| crystal | space group | system | functional | remark | result |
|---|---|---|---|---|---|
| B1 hafnium(III) nitride | - | Mn substitutional on Hf (Mn(Hf)), 3.7% Mn-doped | DFT (PBEsol) | doubtful | D(E) averaged from about 0.4 eV below to about 0.4 eV above EF 0.275 states/eV per atom; total spin moment ms of the cell 3.744 μ_B; largest single-site spin moment (m_max) 3.690 μ_B |
| CoFe2NSn | P4/mmm | neutral missing Co atom (v(Co)), 30 atoms per supercell | DFT (PBEsol) | - | D(E) averaged from about 0.4 eV below to about 0.4 eV above EF 0.955 states/eV per atom; spin polarisation near the Fermi level -15.43 %; total spin moment ms of the cell 18.26 μ_B; largest single-site spin moment (m_max) 1.504 μ_B |
| N7Nb4Ta3 | I4/mmm | Bi substitutional on Nb (Bi(Nb)) (site 1 of 2), 25% Bi-doped | DFT (PBEsol) | - | D(E) averaged from about 0.4 eV below to about 0.4 eV above EF 0.401 states/eV per atom |
| ZrVCu2Ga4 | P4mm | - | r2SCAN meta-GGA | doubtful: the cells may be in different spin or electronic states, so their differences needn't come from the stated change | D(E) averaged from about 0.4 eV below to about 0.4 eV above EF 0.512 states/eV per atom |
| Ir2SbY5 | I4/mcm | La substitutional on Y (La(Y)) (3-fold site), 10% La-doped | WC | - | D(E) averaged from about 0.4 eV below to about 0.4 eV above EF 0.888 states/eV per atom |
| Ca2Au3InAl2Ga2 | I212121 | - | DFT (PBEsol) | - | D(E) averaged from about 0.4 eV below to about 0.4 eV above EF 0.401 states/eV per atom; enthalpy of mixing ΔH_mix from the P-4m2 end members Ca2Au3InGa4 and Ca2Au3InAl4 -0.636 meV per atom |
| BiPd8Pt2 | P-1 | - | HSE06 hybrid DFT | - | D(E) averaged from about 0.4 eV below to about 0.4 eV above EF 0.826 states/eV per atom |
| Au2CuZn4 | R-3m | neutral Cu-on-Zn antisite (13-fold site), 28-atom cell | OFR2 | doubtful | D(E) averaged from about 0.4 eV below to about 0.4 eV above EF 0.249 states/eV per atom |
| Al3Hf3Rh2 | P-62m | - | rMS-RPBEl | - | D(E) averaged from about 0.4 eV below to about 0.4 eV above EF 0.495 states/eV per atom |
| Ir6LaSn4 | P-6m2 | neutral missing Sn atom (v(Sn)) (6-fold site), 33 atoms per supercell | HSE06 hybrid DFT | - | D(E) averaged from about 0.4 eV below to about 0.4 eV above EF 0.421 states/eV per atom |
| AuCu4Si | C2/m | neutral Cu-on-Au antisite (Cu(Au)), 24 atoms per supercell | DFT (PBEsol) | doubtful | D(E) averaged from about 0.4 eV below to about 0.4 eV above EF 0.350 states/eV per atom |
| G-phase Al12Mn | - | Ti substitutional on Al (Ti(Al)), substitution level 1/24 | HSEsol | - | D(E) averaged from about 0.4 eV below to about 0.4 eV above EF 0.296 states/eV per atom |